First-principles data

crystal  space group  case  method  remark  result
intermetallic PtNi$_3$  #194  point defect Li$_{\mathrm{Ni}}$, 1/18 substitution  DFT (PBEsol)  -  electronic density of states near the Fermi level (within about 0.4 eV) 1.518 states/eV per atom; spin polarization P close to the Fermi level -54.52 %; M$_{tot}$ per cell 13.53 μB; highest spin magnetic moment among all atomic sites 0.717 μB
Ir$_2$PdSi$_2$ (iridium palladium silicide)  #127  (100) facet, 7.0 Å thin film  DFT-LDA  -  electronic density of states near the Fermi level (within about 0.2 eV) 0.514 states/eV per atom
intermetallic V$_5$Al$_2$(100)  #12  4.6 Å thin film  DFT (PBEsol)  -  work function 3.9 eV
La$_6$Te$_3$SeS$_2$(010)  #12  19.3 Å thin film  DFT (PBEsol)  -  E$_{surf}$ 1.0 J/m²
CaPb$_2$SnS$_4$ (calcium lead tin sulfide)  #10  -  mBEEF  -  theoretical band-gap energy 0.5 eV
LaLuO$_3$ (lanthanum lutetium oxide)  #62  -  DFT (PBEsol)  -  volume 14 Å³ per atom
intermetallic TaPt$_7$  #12  neutral point defect O$_{\mathrm{i}}$, 32-site supercell  DFT (PBEsol)  -  electronic density of states near the Fermi level (within about 0.4 eV) 0.767 states/eV per atom
intermetallic SrCaBi$_6$  #123  point defect In$_{\mathrm{Bi}}$ (next to 8 Bi and 4 Sr), 1/24 substitution  AM05  doubtful  electronic density of states near the Fermi level (within about 0.4 eV) 0.513 states/eV per atom